Relaxed structures from a DFT study of interstitial Li at the perfect basal screw dislocation in AlN (P63mc)

They can include metastable forms and reference structures, such as a clean host or a free molecule. Learned potentials proposed many of the starting structures, and made any amorphous part.

The defect in the perfect supercell (Al288LiN288, charge -1), relaxed in r2SCAN:
577
Lattice="16.144 -14.9349 0 16.144 14.9349 0 0 0 12.4276" pbc="T T T"
N 17.943 -13.03 0.001
Al 14.345 -12.456 0
N 14.345 -10.554 0
N 19.736 -10.554 0
Al 12.55 -9.971 0.001
Al 17.94 -9.972 0.001
N 12.552 -8.071 0.001
N 17.939 -8.072 0
N 23.32 -8.073 0
Al 8.956 -7.481 0
Al 14.346 -7.487 0
Al 19.734 -7.485 0
N 8.959 -5.582 0
N 14.347 -5.588 0
N 19.731 -5.587 0
N 25.105 -5.584 0
Al 7.158 -4.994 0
Al 12.552 -5 0
Al 17.937 -5.001 0
Al 23.316 -4.997 0
N 7.171 -3.093 0
N 12.554 -3.102 0
N 17.936 -3.104 0
N 23.313 -3.097 0
N 28.66 -3.094 0
Al 3.577 -2.495 0
Al 8.964 -2.509 0
Al 14.348 -2.515 0
Al 19.73 -2.515 0
Al 25.105 -2.504 0
N 3.605 -0.579 0
N 8.969 -0.61 0
N 14.348 -0.618 0
N 19.73 -0.619 0
N 25.106 -0.603 0
N 30.466 -0.53 0
Al 1.81 0.003 0.001
Al 7.176 -0.017 0
Al 12.555 -0.026 0.001
Al 17.936 -0.031 0.001
Al 23.313 -0.018 0
Al 28.67 0.023 0
N 7.177 1.884 0.001
N 12.553 1.869 0.001
N 17.937 1.863 0.001
N 23.313 1.882 0.001
N 28.684 1.913 0.001
Al 3.594 2.48 0.001
Al 8.973 2.47 0.001
Al 14.349 2.453 0.001
Al 19.731 2.458 0.001
Al 25.104 2.476 0
N 14.345 4.343 0
N 19.734 4.349 0
N 8.973 4.368 0
N 25.105 4.375 0
Al 12.544 4.926 0.001
Al 17.937 4.932 0.001
Al 7.182 4.963 0.001
Al 23.308 4.965 0.001
N 12.516 6.8 0
N 17.934 6.811 0
N 23.309 6.864 0.001
Al 14.317 7.379 0
Al 8.973 7.45 0
Al 19.696 7.475 0
N 14.199 9.212 0
N 19.666 9.373 0
Al 12.519 9.915 0
Al 17.718 9.913 0
Li 16.143 11.55 0
N 17.925 11.951 0
Al 14.239 12.537 0
Al 15.356 9.913 1.366
N 20.616 6.861 1.55
Al 20.587 9.94 1.539
N 15.253 11.952 1.543
N 15.244 -13.03 1.557
Al 17.042 -12.455 1.556
N 11.651 -10.552 1.556
N 17.041 -10.554 1.555
Al 15.245 -9.972 1.554
Al 20.634 -9.969 1.554
N 9.858 -8.07 1.553
N 15.245 -8.072 1.554
N 20.631 -8.07 1.554
Al 11.652 -7.485 1.554
Al 17.04 -7.487 1.554
Al 22.427 -7.484 1.555
N 6.26 -5.579 1.55
N 11.654 -5.586 1.553
N 17.039 -5.588 1.554
N 22.421 -5.585 1.556
Al 9.858 -4.997 1.552
Al 15.245 -5.001 1.554
Al 20.628 -4.999 1.555
Al 25.999 -4.994 1.56
N 4.479 -3.085 1.554
N 9.864 -3.098 1.553
N 15.245 -3.104 1.554
N 20.626 -3.101 1.554
N 25.994 -3.091 1.556
Al 6.272 -2.507 1.553
Al 11.657 -2.512 1.554
Al 17.04 -2.516 1.554
Al 22.42 -2.51 1.555
Al 27.786 -2.502 1.562
N 6.283 -0.603 1.556
N 11.659 -0.614 1.554
N 17.04 -0.619 1.555
N 22.42 -0.612 1.554
N 27.794 -0.595 1.555
N 0.91 -0.529 1.576
Al 4.492 -0.006 1.556
Al 9.866 -0.022 1.554
Al 15.246 -0.03 1.555
Al 20.626 -0.027 1.554
Al 26 -0.013 1.556
Al 31.382 0.002 1.567
N 4.49 1.896 1.558
N 9.864 1.875 1.555
N 15.245 1.864 1.556
N 20.627 1.868 1.554
N 26.001 1.888 1.555
Al 6.285 2.476 1.555
Al 11.66 2.46 1.559
Al 17.04 2.452 1.555
Al 22.415 2.472 1.554
Al 27.792 2.486 1.558
N 17.043 4.341 1.559
N 6.284 4.376 1.554
N 11.656 4.351 1.564
N 22.417 4.37 1.554
Al 15.246 4.934 1.557
Al 9.871 4.96 1.555
Al 20.618 4.962 1.551
Al 26 4.966 1.554
N 15.248 6.813 1.553
N 9.861 6.857 1.557
Al 11.661 7.447 1.55
Al 17.057 7.378 1.583
Al 22.403 7.456 1.552
N 11.629 9.349 1.565
Al 17.095 12.538 1.647
N 17.117 9.211 1.681
N 17.946 -13.02 3.117
Al 14.345 -12.456 3.11
N 14.345 -10.555 3.109
N 19.737 -10.55 3.109
Al 12.55 -9.97 3.109
Al 17.94 -9.97 3.108
N 12.552 -8.071 3.107
N 17.939 -8.071 3.108
N 23.321 -8.072 3.109
Al 8.959 -7.483 3.106
Al 14.346 -7.486 3.107
Al 19.734 -7.485 3.108
N 8.963 -5.583 3.105
N 14.347 -5.587 3.107
N 19.731 -5.587 3.109
N 25.106 -5.583 3.114
Al 7.163 -4.995 3.101
Al 12.552 -4.999 3.106
Al 17.937 -5.001 3.108
Al 23.318 -4.996 3.111
N 7.175 -3.094 3.106
N 12.554 -3.101 3.107
N 17.936 -3.104 3.108
N 23.314 -3.097 3.109
N 28.702 -3.084 3.101
Al 3.603 -2.501 3.117
Al 8.967 -2.508 3.107
Al 14.348 -2.515 3.107
Al 19.73 -2.514 3.108
Al 25.108 -2.505 3.111
N 3.594 -0.593 3.112
N 8.972 -0.608 3.109
N 14.349 -0.619 3.108
N 19.73 -0.617 3.108
N 25.107 -0.604 3.11
N 30.485 -0.579 3.12
Al 1.809 0.025 3.129
Al 7.18 -0.015 3.107
Al 12.557 -0.026 3.109
Al 17.936 -0.029 3.109
Al 23.314 -0.018 3.108
Al 28.694 -0.008 3.111
N 7.18 1.885 3.108
N 12.556 1.869 3.11
N 17.938 1.866 3.111
N 23.314 1.881 3.107
N 28.693 1.895 3.107
Al 3.597 2.487 3.11
Al 8.974 2.473 3.108
Al 14.35 2.46 3.111
Al 19.733 2.458 3.108
Al 25.105 2.474 3.109
N 19.741 4.349 3.108
N 8.972 4.372 3.11
N 14.349 4.351 3.113
N 25.106 4.374 3.108
Al 17.943 4.924 3.12
Al 7.182 4.964 3.108
Al 12.565 4.964 3.106
Al 23.31 4.963 3.106
N 17.957 6.798 3.14
N 12.566 6.863 3.102
N 23.312 6.863 3.104
Al 19.725 7.446 3.112
Al 8.974 7.452 3.109
Al 14.369 7.478 3.083
N 19.756 9.348 3.128
N 14.385 9.375 3.055
Al 12.591 9.94 3.083
Al 17.957 9.914 3.136
N 17.959 11.842 3.136
Al 14.355 12.439 3.101
Al 15.258 9.939 4.63
N 15.249 -13.038 4.663
Al 17.04 -12.447 4.666
N 11.654 -10.559 4.662
N 17.039 -10.55 4.663
Al 15.244 -9.969 4.662
Al 20.635 -9.968 4.662
N 9.861 -8.072 4.659
N 15.245 -8.07 4.661
N 20.632 -8.07 4.662
Al 11.653 -7.485 4.66
Al 17.04 -7.485 4.661
Al 22.428 -7.483 4.662
N 6.29 -5.584 4.665
N 11.656 -5.586 4.66
N 17.038 -5.587 4.661
N 22.422 -5.585 4.664
Al 9.861 -4.997 4.658
Al 15.244 -5.001 4.661
Al 20.63 -4.999 4.662
Al 26.025 -4.995 4.657
N 4.498 -3.089 4.667
N 9.866 -3.097 4.66
N 15.245 -3.104 4.661
N 20.627 -3.101 4.662
N 26.012 -3.093 4.66
Al 6.286 -2.503 4.662
Al 11.659 -2.511 4.661
Al 17.039 -2.515 4.661
Al 22.421 -2.51 4.662
Al 27.809 -2.507 4.658
N 0.9 -0.591 4.663
N 6.286 -0.601 4.662
N 11.66 -0.613 4.662
N 17.039 -0.619 4.661
N 22.42 -0.611 4.662
N 27.798 -0.602 4.662
Al 4.493 -0.01 4.663
Al 9.87 -0.017 4.661
Al 15.245 -0.028 4.662
Al 20.626 -0.025 4.662
Al 26.006 -0.017 4.662
Al 31.39 -0.007 4.665
N 4.492 1.892 4.663
N 9.87 1.882 4.661
N 15.245 1.865 4.663
N 20.628 1.871 4.663
N 26.005 1.885 4.661
Al 6.286 2.477 4.662
Al 11.665 2.473 4.661
Al 17.037 2.457 4.665
Al 22.417 2.47 4.662
Al 27.797 2.476 4.662
N 17.035 4.347 4.669
N 6.283 4.376 4.662
N 11.665 4.372 4.662
N 22.421 4.368 4.662
Al 9.876 4.966 4.66
Al 15.248 4.964 4.658
Al 20.625 4.957 4.661
Al 26.003 4.963 4.66
N 9.875 6.865 4.66
N 15.249 6.863 4.655
N 20.633 6.854 4.664
Al 17.047 7.447 4.66
Al 11.676 7.46 4.655
Al 22.419 7.451 4.662
N 17.052 9.348 4.682
N 11.677 9.36 4.653
Al 20.641 9.941 4.666
N 15.254 11.852 4.657
Al 17.044 12.435 4.673
N 17.942 -13.04 6.214
Al 14.347 -12.456 6.214
N 14.345 -10.555 6.214
N 19.734 -10.555 6.214
Al 12.55 -9.971 6.214
Al 17.94 -9.966 6.214
N 12.551 -8.072 6.214
N 17.939 -8.069 6.214
N 23.327 -8.07 6.214
Al 8.965 -7.484 6.214
Al 14.346 -7.485 6.214
Al 19.734 -7.483 6.214
N 8.974 -5.585 6.214
N 14.346 -5.587 6.214
N 19.73 -5.585 6.214
N 25.123 -5.581 6.214
Al 7.182 -4.994 6.214
Al 12.551 -5 6.214
Al 17.936 -5 6.214
Al 23.328 -4.997 6.214
N 7.184 -3.093 6.214
N 12.554 -3.102 6.214
N 17.936 -3.103 6.214
N 23.321 -3.097 6.214
N 28.704 -3.088 6.214
Al 3.595 -2.5 6.214
Al 8.973 -2.506 6.214
Al 14.348 -2.515 6.214
Al 19.73 -2.514 6.214
Al 25.117 -2.508 6.214
N 3.593 -0.596 6.214
N 8.974 -0.606 6.214
N 14.348 -0.619 6.214
N 19.73 -0.618 6.214
N 25.109 -0.606 6.214
N 30.495 -0.599 6.214
Al 1.798 -0.007 6.214
Al 7.183 -0.013 6.214
Al 12.557 -0.021 6.214
Al 17.936 -0.029 6.214
Al 23.316 -0.019 6.214
Al 28.7 -0.017 6.214
N 7.182 1.887 6.214
N 12.558 1.878 6.214
N 17.938 1.864 6.214
N 23.316 1.88 6.214
N 28.698 1.888 6.214
Al 3.592 2.479 6.214
Al 8.977 2.476 6.214
Al 14.352 2.471 6.214
Al 19.728 2.464 6.214
Al 25.107 2.473 6.214
N 8.976 4.375 6.214
N 14.352 4.368 6.214
N 19.73 4.361 6.214
N 25.109 4.372 6.214
Al 7.184 4.965 6.214
Al 12.564 4.968 6.214
Al 17.934 4.955 6.214
Al 23.314 4.961 6.214
N 12.564 6.867 6.214
N 17.941 6.85 6.214
N 23.32 6.859 6.214
Al 19.73 7.448 6.214
Al 8.982 7.455 6.214
Al 14.362 7.463 6.214
N 14.365 9.363 6.214
N 19.742 9.352 6.214
Al 12.573 9.943 6.214
Al 17.943 9.941 6.214
N 17.949 11.849 6.214
Al 14.357 12.427 6.214
N 17.052 9.348 7.746
N 15.249 -13.038 7.765
Al 17.04 -12.447 7.763
N 11.654 -10.559 7.767
N 17.039 -10.55 7.766
Al 15.244 -9.969 7.767
Al 20.635 -9.968 7.766
N 9.861 -8.072 7.77
N 15.245 -8.07 7.767
N 20.632 -8.07 7.766
Al 11.653 -7.485 7.769
Al 17.04 -7.485 7.768
Al 22.428 -7.483 7.766
N 6.29 -5.584 7.763
N 11.656 -5.586 7.769
N 17.038 -5.587 7.768
N 22.422 -5.585 7.764
Al 9.861 -4.997 7.77
Al 15.244 -5.001 7.768
Al 20.63 -4.999 7.766
Al 26.025 -4.995 7.771
N 4.498 -3.089 7.762
N 9.866 -3.097 7.769
N 15.245 -3.104 7.768
N 20.627 -3.101 7.767
N 26.012 -3.093 7.769
Al 6.286 -2.503 7.766
Al 11.659 -2.511 7.768
Al 17.039 -2.515 7.768
Al 22.421 -2.51 7.766
Al 27.809 -2.507 7.77
N 0.9 -0.591 7.766
N 6.286 -0.601 7.766
N 11.66 -0.613 7.766
N 17.039 -0.619 7.767
N 22.42 -0.611 7.767
N 27.798 -0.602 7.766
Al 4.493 -0.01 7.765
Al 9.87 -0.017 7.768
Al 15.245 -0.028 7.766
Al 20.626 -0.025 7.766
Al 26.006 -0.017 7.766
Al 31.39 -0.007 7.764
N 4.492 1.892 7.766
N 9.87 1.882 7.768
N 15.245 1.865 7.765
N 20.628 1.871 7.766
N 26.005 1.885 7.768
Al 6.286 2.477 7.767
Al 11.665 2.473 7.768
Al 17.037 2.457 7.764
Al 22.417 2.47 7.767
Al 27.797 2.476 7.766
N 17.035 4.347 7.76
N 6.283 4.376 7.766
N 11.665 4.372 7.767
N 22.421 4.368 7.767
Al 9.876 4.966 7.768
Al 15.248 4.964 7.771
Al 20.625 4.957 7.768
Al 26.003 4.963 7.768
N 9.875 6.865 7.768
N 15.249 6.863 7.774
N 20.633 6.854 7.765
Al 17.047 7.447 7.769
Al 11.676 7.46 7.773
Al 22.419 7.451 7.767
N 11.677 9.36 7.775
Al 15.258 9.939 7.798
Al 20.641 9.941 7.763
N 15.254 11.852 7.772
Al 17.044 12.435 7.755
N 17.946 -13.02 9.312
Al 14.345 -12.456 9.318
N 14.345 -10.555 9.319
N 19.737 -10.55 9.32
Al 12.55 -9.97 9.32
Al 17.94 -9.97 9.321
N 12.552 -8.071 9.321
N 17.939 -8.071 9.321
N 23.321 -8.072 9.319
Al 8.959 -7.483 9.323
Al 14.346 -7.486 9.322
Al 19.734 -7.485 9.32
N 8.963 -5.583 9.323
N 14.347 -5.587 9.322
N 19.731 -5.587 9.32
N 25.106 -5.583 9.314
Al 7.163 -4.995 9.327
Al 12.552 -5 9.322
Al 17.937 -5.001 9.321
Al 23.318 -4.996 9.318
N 7.175 -3.094 9.323
N 12.554 -3.101 9.322
N 17.936 -3.104 9.321
N 23.314 -3.097 9.319
N 28.702 -3.084 9.327
Al 3.603 -2.501 9.312
Al 8.967 -2.508 9.322
Al 14.348 -2.515 9.321
Al 19.73 -2.514 9.32
Al 25.108 -2.505 9.317
N 3.594 -0.593 9.317
N 8.972 -0.608 9.32
N 14.349 -0.619 9.32
N 19.73 -0.617 9.32
N 25.107 -0.604 9.319
N 30.485 -0.579 9.309
Al 1.809 0.025 9.3
Al 7.18 -0.015 9.321
Al 12.557 -0.026 9.32
Al 17.936 -0.029 9.32
Al 23.314 -0.018 9.32
Al 28.694 -0.008 9.318
N 7.18 1.885 9.32
N 12.556 1.869 9.319
N 17.938 1.866 9.318
N 23.314 1.881 9.321
N 28.693 1.895 9.322
Al 3.597 2.487 9.318
Al 8.974 2.473 9.32
Al 14.35 2.46 9.318
Al 19.733 2.458 9.321
Al 25.105 2.474 9.32
N 19.741 4.349 9.321
N 8.972 4.372 9.319
N 14.349 4.351 9.316
N 25.106 4.374 9.321
Al 17.943 4.924 9.309
Al 7.182 4.964 9.32
Al 12.565 4.964 9.323
Al 23.31 4.963 9.322
N 17.957 6.798 9.288
N 12.566 6.863 9.326
N 23.312 6.863 9.325
Al 19.725 7.446 9.317
Al 8.974 7.452 9.319
Al 14.369 7.478 9.345
N 19.756 9.348 9.301
Al 12.591 9.94 9.345
Al 17.957 9.914 9.293
N 17.959 11.842 9.293
Al 14.355 12.439 9.328
N 14.385 9.375 9.374
N 17.117 9.211 10.747
Al 17.057 7.378 10.845
Al 17.095 12.538 10.781
N 15.244 -13.03 10.872
Al 17.042 -12.455 10.873
N 11.651 -10.552 10.873
N 17.041 -10.554 10.874
Al 15.245 -9.972 10.874
Al 20.634 -9.969 10.875
N 9.858 -8.07 10.876
N 15.245 -8.072 10.874
N 20.631 -8.07 10.874
Al 11.652 -7.485 10.875
Al 17.04 -7.487 10.875
Al 22.427 -7.484 10.874
N 6.26 -5.579 10.878
N 11.654 -5.586 10.875
N 17.039 -5.588 10.874
N 22.421 -5.585 10.873
Al 9.858 -4.997 10.876
Al 15.245 -5.001 10.875
Al 20.628 -4.999 10.874
Al 25.999 -4.994 10.869
N 4.479 -3.085 10.874
N 9.864 -3.098 10.875
N 15.245 -3.104 10.875
N 20.626 -3.101 10.874
N 25.994 -3.091 10.872
Al 6.272 -2.507 10.875
Al 11.657 -2.512 10.875
Al 17.039 -2.516 10.874
Al 22.42 -2.51 10.873
Al 27.786 -2.502 10.867
N 6.283 -0.603 10.872
N 11.659 -0.614 10.874
N 17.04 -0.619 10.874
N 22.42 -0.612 10.874
N 27.794 -0.595 10.874
N 0.91 -0.529 10.853
Al 4.492 -0.006 10.873
Al 9.866 -0.022 10.875
Al 15.246 -0.03 10.874
Al 20.626 -0.027 10.874
Al 26 -0.013 10.873
Al 31.382 0.002 10.861
N 4.49 1.896 10.871
N 9.864 1.875 10.874
N 15.245 1.864 10.873
N 20.627 1.868 10.875
N 26.001 1.888 10.874
Al 6.285 2.476 10.874
Al 11.66 2.46 10.87
Al 17.04 2.452 10.873
Al 22.415 2.472 10.875
Al 27.792 2.486 10.87
N 17.043 4.341 10.87
N 6.284 4.376 10.874
N 11.656 4.351 10.865
N 22.417 4.37 10.875
Al 15.246 4.934 10.872
Al 9.871 4.96 10.873
Al 20.618 4.962 10.877
Al 26 4.966 10.875
N 15.248 6.813 10.876
N 9.861 6.857 10.872
N 20.616 6.861 10.879
Al 11.661 7.447 10.878
Al 22.403 7.456 10.877
N 11.629 9.349 10.864
Al 20.587 9.94 10.889
N 15.253 11.952 10.885
Al 15.356 9.913 11.062
